Calculated properties

Rb2Ti6O13 in C2/m by PBEsol+DMFT -> largest long-lived d-shell local moment in the paramagnetic state 0.000 μ_B, maximum short-time (τ = 0) d-shell moment 1.183 μ_B